First-principles data

(1-ethyl-1,4-cyclohexadiene)(ethylbenzene)ruthenium adsorbed on a full inhibitor layer of trimethoxy(propyl)silane (bound by Si(nPr)(OMe)3 → SiC6H15O3* + ½ H2; 1.9 per nm²), less one molecule per cell, on clean Ru(0001) (1.57 nm² cell) was studied in r²SCAN+rVV10, where its closest C···Ru contact, C of the molecule to Ru of the surface equals 2.19 Å, its height of the precursor's Ru relative to the undisturbed layer's topmost non-H atom equals -1.3 Å and its Bader net charge of the adsorbate equals -0.44 e.